Simulation summary

At the r²SCAN+rVV10 level, CF2 adsorbed on fluorinated α-Al2O3(0001), with 15.3 bridging F per nm² (coverage 0.73 per nm², intact) shows a distortion energy of the surface on adsorption of 0.00 eV, an E(adsorbate in adsorbed geometry) − E(relaxed free adsorbate) of 0.00 eV, an E_int between the deformed adsorbate and surface of -0.18 eV, a dispersion component of the adsorption energy from the nonlocal correlation functional of -0.12 eV, a zero-point energy change upon adsorption (ΔZPE) of 0.02 eV and a highest adsorbate harmonic frequency of 1210 cm⁻¹.

According to LC-ωPBE-D3(BJ)/SMD//B3LYP-D4, the aqueous-phase breaking of the Si-H bond of Si(OH)3-H by the F⁻ ion (3 added explicit waters, c(etchant) = 1 mol/L, along the associative path) (remark: this method missed its lab check) has a relative Gibbs energy of the pre-reactive complex (25 °C, separated reactants as zero) of 14.1 kJ mol⁻¹, a relative Gibbs energy of TS1 (Si-F formation, 25 °C, separated reactants taken as zero) of 45.1 kJ mol⁻¹, a relative free energy ΔG of the adduct IM1 at 25 °C (separated reactants taken as zero) of 37.0 kJ mol⁻¹, a G(TS2) − G(separated reactants) for the Si–H bond-breaking step at 25 °C of 83.2 kJ mol⁻¹, a free energy of intermediate 2, with the bond cleaved and a new group on the centre, relative to the isolated reactants at 25 °C of 59.2 kJ mol⁻¹ and a ΔG_PC relative to isolated reactants (T = 25 °C) of -50.1 kJ mol⁻¹.

According to HSE06 on r²SCAN geometries, an O atom (bonded to 1 In and 3 Zn at 1.97 to 2.11 Å) in In-Zn-O in the amorphous phase (In:Zn at. ratio 1:5) (no defects, quench #2) (remark: such values missed their lab check; a learned potential made the glass) has a ¹⁷O NMR quadrupolar coupling parameter C_Q of 2.12 MHz.

At the PBE0-D3(BJ)//ωB97X-D3(BJ) level, the gas-phase ion-pair formation e⁻ + Al(vinyl)Cl → AlCl⁻ + C2H3⁺ + e⁻ (remark: not checked against measurements) shows a thermochemical threshold at 0 K of 10.31 eV.

According to r²SCAN+rVV10, AlCl3 on alpha-cristobalite SiO2(101) bearing 4.9 surface NH2 groups per nm² (molecular adsorption, coverage 0.61 nm⁻²) (remark: the surface is metastable, as it has a lower form) has a shortest Al_ads–N_surf bond distance of 1.94 Å and a largest change in aluminum-chlorine bond length on adsorption of 0.070 Å.

At the LAK on r²SCAN geometries level, a Zn atom (bonded to 4 O; to 5 O without the defect; 3.99 Å from the defect) at an O vacancy (charge 0; the missing O was bonded to 2 In and 1 Ga; nearest metals Ga at 1.6 Å, In at 1.7 Å, In at 2.2 Å, Zn at 2.7 Å and Ga at 2.7 Å) in amorphous In-Ga-Zn oxide (In:Ga:Zn = 1:3:2) (remark: such values missed their lab check; a learned potential made the glass) shows an electric quadrupole interaction constant C_Q(⁶⁷Zn) of -23.8 MHz.

According to DFT-r2SCAN, an O atom (bonded to 1 In and 4 Zn at 2.00 to 2.35 Å) in In-Zn-O in the amorphous phase (In:Zn at. ratio 1:3) (no defects, quench #4) (remark: such values missed their lab check; a learned potential made the glass) has a ¹⁷O NMR quadrupolar coupling parameter C_Q of 2.66 MHz and an asymmetry parameter η of the electric field gradient tensor of 0.22.

According to RPBE on r²SCAN+rVV10 geometries, one Cr atom on free-standing pristine monolayer 1T-SnS2 (remark: not checked against measurements; assumes that the spin changes freely) has a penetration barrier through the sheet from the landing site of 2.39 eV.

According to LAK on r²SCAN geometries, a Ga atom (bonded to 4 O; 3.92 Å from the defect) at an O vacancy (charge +2; the missing O was bonded to 2 In and 1 Zn; nearest metals In at 2.2 Å, Ga at 2.4 Å, Zn at 2.7 Å, Ga at 3.0 Å and In at 3.0 Å) in amorphous InGaZnO4 (remark: such values missed their lab check; a learned potential made the glass; the sign means little, as η is near 1) has a ⁷¹Ga quadrupole coupling C_Q (eQV_zz/h) of -8.8 MHz.

At the ωB97X-D3(BJ) level, gaseous Mo(CO)3(PF3)⁻ (doublet, anion of: tricarbonyl(trifluorophosphine)molybdenum) shows a zero-point energy correction of 0.937 eV.

According to HSE06 ΔSCF on r²SCAN geometries, the B_Si defect in orthorhombic disilicon dinitride oxide (Si2N2O) [Cmc2_1] (charge -1, atom: O with 1 B at 1.48 Å and 1 Si at 1.60 Å, 1.5 Å from the defect) (remark: such values missed their lab check) has an O 1s core-level binding energy shift from the defect-free crystal of -1.57 eV.

According to r²SCAN+rVV10, Si-doped polar orthorhombic Hf0.5Zr0.5O2 (Pca2₁) with Si on 3.12% of cation sites (cell and ions relaxed to zero stress, single Zr16Hf15SiO64 SQS cell) has a one third of the trace of the static dielectric tensor at fixed strain of 23.0, a static dielectric constant along the long a axis at fixed strain of 20.2, a static relative permittivity ε_r along the b axis at constant strain of 24.4 and a low-frequency dielectric constant along [001], the polar axis, at constant strain of 24.5.

According to ωB97M-V//ωB97X-D3(BJ), the gas-phase dissociative electron attachment e⁻ + AuMe(NH3) → Au(NH3) + CH3⁻ (remark: not checked against measurements) has a thermochemical threshold at 0 K of 3.26 eV.

According to DFT-r2SCAN, an O atom (bonded to 2 In and 2 Zn; to 1 In, 1 Ga and 2 Zn without the defect; 3.32 Å from the defect) at interstitial H (charge -1; as a hydroxyl; nearest metals Ga at 2.5 Å, In at 2.5 Å, In at 2.6 Å, In at 2.7 Å and Zn at 2.8 Å) in amorphous mixed oxide of indium, gallium and zinc in the atomic proportions 1:1:4 (remark: not checked against measurements; a learned potential made the glass; it may ionize in a larger cell; metals trap two of the electrons, and in HSE06 such forms are almost never as stable as charge +1; includes a lasting rearrangement of the glass; without the cell's charged background, about 0.2 eV higher per unit of positive charge; with the core hole its sign may differ) has an O 1s binding energy shift in the initial-state approximation, relative to the O mean in the pristine film of -0.16 eV and a defect-induced initial-state shift in the O 1s binding energy of the same atom of -0.24 eV.

According to ωB97M-V//ωB97X-D3(BJ), the gas-phase dissociative ionization e⁻ + Al(SiMe3)Cl2 → AlCl2 + SiMe3⁺ + 2 e⁻ (remark: not checked against measurements) has a thermochemical threshold at 0 K of 9.22 eV.

According to HSE06 (relaxed in HSE06), O-site vacancy in 1:1 In:Zn amorphous oxide (cation atomic ratio) (number of atoms: 162, sample index: 6) (remark: a learned potential made the glass; not checked against measurements) has an E_m (long-range, from the deepest site), q = +2 of 1.25 eV.